First-principles data

crystal, space group, functional, remark, result
AlSiO3, #162, DFT-r2SCAN, -, ε_s 6.7
MnScInF6, P312, r²SCAN+U, without LO-TO splitting, highest phonon wavenumber at q = 0 (without LO–TO splitting) 480 cm⁻¹